First-principles data

With r²SCAN on HSE06 geometries, we obtain for a complex of Si substituting for Hf and La substituting for Hf in ordered Hf<sub>0.5</sub>Zr<sub>0.5</sub>O<sub>2</sub> in Pc (polar orthorhombic phase, Hf and Zr in alternate (001) planes, charge 0, spin 1/2, about C1 symmetry, nucleus: Zr with 7 O at 2.05 to 2.26 Å, 2.26 Å from the atom with the most spin) (remark: a lower, rearranged state exists) a C<sub>Q</sub>(⁹¹Zr) of -41.4 MHz and a ∫(ρ↑ − ρ↓) dV over the atom's Voronoi cell of -0.010 electrons. With r²SCAN on HSE06 geometries, we obtain for Sr substituting for Zr in monoclinic ZrO<sub>2</sub> (charge -1, spin 1/2, about C1 symmetry, nucleus: Zr with 7 O at 2.05 to 2.26 Å, 6.83 Å from the atom with the most spin) (remark: this charge is never the stable one) a C<sub>Q</sub>(⁹¹Zr) of -22.0 MHz and a ∫(ρ↑ − ρ↓) dV over the atom's Voronoi cell of 0.000 electrons. Calculations on a complex of Zr substituting for Ga and Li substituting for Ga in monoclinic Ga<sub>2</sub>O<sub>3</sub> (charge 0, spin 1/2, on the Ga site with 4 O at a mean 1.84 Å and the Ga site with 6 O at a mean 2.00 Å, about C1 symmetry, nucleus: Zr with 6 O at 1.92 to 2.29 Å, part of the defect, 4.48 Å from the atom with the most spin) with DFT-HSE06 yield a C<sub>Q</sub>(⁹¹Zr) of -52.0 MHz, an EFG asymmetry (V<sub>xx</sub> − V<sub>yy</sub>)/V<sub>zz</sub> of 0.85 and a ∫(ρ↑ − ρ↓) dV over the atom's Voronoi cell of 0.000 electrons. Calculations on N on O's site next to N on O's site in ZrSiO4 in I41/amd (charge +1, spin 1/2, about C1 symmetry, nucleus: Zr with 7 O at 2.10 to 2.29 Å and 1 N at 2.43 Å, 3.3 Å from the atom with the most spin) with PBEsol on HSE06 geometries (remark: a lower, rearranged state exists) yield a C<sub>Q</sub>(⁹¹Zr) of -29.6 MHz and a ∫(ρ↑ − ρ↓) dV over the atom's Voronoi cell of 0.035 electrons. Calculations on a complex of Zr substituting for Al and Sc substituting for Al in wurtzite AlN in P6<sub>3</sub>mc (charge 0, spin 1/2, about C1 symmetry, nucleus: Zr with 4 N at 2.04 to 2.12 Å, part of the defect and with the most spin) with PBEsol on HSE06 geometries (remark: not checked against measurements) yield a C<sub>Q</sub>(⁹¹Zr) of 28.5 MHz. Calculations on a complex of Zr substituting for Hf and La substituting for Hf in monoclinic HfO<sub>2</sub> in P2<sub>1</sub>/c (charge +2, spin 3/2, about C1 symmetry, nucleus: Zr with 7 O at 2.05 to 2.19 Å, part of the defect, 7.86 Å from the atom with the most spin) with DD-PBE0 on HSE06 geometries yield a C<sub>Q</sub>(⁹¹Zr) of 11.3 MHz and a ∫(ρ↑ − ρ↓) dV over the atom's Voronoi cell of -0.026 electrons.